Calculated properties

PaCo2SiC [Cmcm] | r2SCAN | 6d orbital population per Pa atom (occupied states): 3.1 | 5f orbital population per Pa atom (occupied states): 1.7 | DOS-weighted average of E − E$_{F}$ over occupied Pa 5f states: -1.49 eV | 3d orbital population per Co atom (occupied states): 7.8 | DOS-weighted average of E − E$_{F}$ over occupied Co 3d states: -2.24 eV | 3p orbital population per Si atom (occupied states): 2.8
CaRhZn4 [F-43m] | r2SCAN | real part of the dielectric function at 633 nm: 14 | ε″(633 nm): 32